Computed values

Q: What does AM05 give for TaMoSi2P2 (P4mm)?
A: The ΔHf is -0.6 eV per atom.

Task: estimate the OFR2 result for tetragonal Si₃Ge₂Sn (No. 119).
Answer: ΔHf 0.1 eV per atom

Q: What does LDA give for trigonal Ti₃SbGa₂N₂ (No. 156)?
A: The DOS near EF (about ±0.2 eV) is 0.538 states/eV per atom.

Q: What does PET-OMAD-S (machine-learned potential) give for orthorhombic SrZnInGa₂ (No. 44) (remark: without LO-TO splitting)?
A: The highest optical phonon frequency at Γ is 220 1/cm.